Calculated properties

[MACE-MPA-0 (machine-learned potential)] Pb₂SrBaO₆ (space group Imm2, no. 44): volume = 15.9 Å³ per atom
[MACE-MPA-0+D3(BJ) (machine-learned potential)] GaAg₂BO₄ (space group I4̄, no. 82): bulk modulus = 133 GPa
[MACE-MPA-0 (machine-learned potential)] CdAuCuGeS₃Te (space group P1, no. 1) (remark: without LO-TO splitting): highest zone-center phonon = 302 cm⁻¹
[HISS] Ru₂YP₂ (space group I4/mmm, no. 139): density of states within about 0.2 eV of the Fermi level = 0.228 states/eV per atom
[DFT-PBEsol] AlCuNiIr (space group F4̄3m, no. 216): lowest optical phonon at the zone centre (negative if imaginary) = 169.6 cm⁻¹, electron-phonon coupling constant λ = 0.141, electrons' mean free path at 300 K = 17.51 nm
[DFT-PBEsol] TiNb₂SiC₄ (space group P3m1, no. 156), [112̄0] axis strained uniaxially by +1.6%: density of states within about 0.2 eV of the Fermi level = 0.369 states/eV per atom, energy relative to the unstrained cell = 0.962 meV/atom, uniaxial stress, positive in tension = 1.369 GPa
[DFT-HSE06] Al₃Cu₂ (space group P3̄m1, no. 164), +1.2% shear deformation between [112̄0] and [0001]: lowest optical phonon at the zone centre (negative if imaginary) = 121.8 cm⁻¹
[DFT-HSE06] ZnCa₂SrBa (space group P4/mmm, no. 123): theoretical band gap = 0.00 eV